Calculated properties

compound  case  functional  remark  result
α-aluminum(III) oxide  substitutional Se impurity at the O site, total magnetization (μB): 1 for q = +1, 0 for q = 0  HISS  one charge is never the lowest (negative U)  generalised configuration coordinate offset ΔQ between the +1 and 0 charge states 1.40 amu^½ Å; peak atomic displacement for the +1/0 charge-state pair 0.14 Å
gaseous GeHBr  name: bromogermylene  ωB97X-D3(BJ)  -  harmonic vibrational frequency of mode 1 of 3 (ascending order) 306 cm-1; harmonic vibrational frequency of mode 2 of 3 (ascending order) 728 cm-1; harmonic vibrational frequency of mode 3 of 3 (ascending order) 1960 cm-1
the second transition state in the aqueous cleavage of the Ge-O bond of Ge(GeH3)3-OH (a cluster model of germanium) by F⁻  3 further explicit waters, etchant at 1 mol/L, associative path; at this point: Ge-O breaks and H transfer  B3LYP-D4/C-PCM  -  Ge-O bond distance (bond to the leaving group) 2.285 Å; abs(ν_imag) 484 cm-1
the second transition state in the aqueous cleavage of the Ge-Ge bond of Ge(GeH3)(OH)2-GeH3 (a cluster model of germanium) by HF2⁻ with NH4⁺  3 further explicit waters, etchant at 1 mol/L, its parts already together, direct path with no adduct; at this point: H transfer  ωB97M-V/SMD//B3LYP-D4  -  intrinsic atomic orbital partial charge on the central germanium atom 1.39 e; IAO atomic charge on the departing Ge atom -0.15 e